orthorhombic sodium manganese trifluoride (Pnma) was studied in r2SCAN, where its largest local magnetic moment (spin contribution) equals 4.600 μ_B.